{"compound": "indium aluminum oxide InAlO3", "space_group": "C2/m, monoclinic", "method": "DFT (PBEsol)", "lattice parameter along the a axis [Å]": 12.84, "lattice parameter b [Å]": 3.172, "c [Å]": 5.925}
{"compound": "Co3InSnS2", "space_group": "R-3m", "system": "neutral S-on-In antisite, 28-atom cell, from the pure elements", "method": "DFT (PBE)", "remark": "doubtful: it includes the strain energy of another functional's geometry", "defect formation enthalpy ΔHf [eV]": 0.92}
{"compound": "tungsten niobium telluride WNbTe4", "system": "neutral V_Te (next to 1 Nb and 2 W) in a sheet, 36-atom simulation cell", "method": "r2SCAN+D3(BJ)", "WF [eV]": 5.08}
{"compound": "B1 ScN(001)", "system": "11.3 Å thick film", "method": "MACE-MPA-0 (machine-learned potential)", "surface energy σ [J/m2]": 1.40}
{"compound": "Mg2GeSiN4", "space_group": "Pc, monoclinic", "system": "neutral V_Mg (site 2 of 2), 32-atom simulation cell", "method": "DFT (PBE)", "average nearest-neighbor outward relaxation at the defect site [Å]": 0.225, "largest displacement of a host atom [Å]": 0.334}
{"compound": "Pt", "space_group": "Fm-3m", "system": "Pd substituting for Pt, 1 in 27", "method": "DFT-LDA", "remark": "doubtful: it includes the strain energy of another functional's geometry", "substitution energy E_sub [eV]": -0.09}
{"compound": "FePt2Ni", "space_group": "Pmmm", "system": "(110) surface, 4.3 Å film", "method": "DFT (PBEsol)", "surface energy σ [J/m2]": 2.02}
{"compound": "tantalum niobium carbide TaNbC", "space_group": "P3m1, trigonal", "method": "DFT (PBEsol)", "incompressibility [GPa]": 254}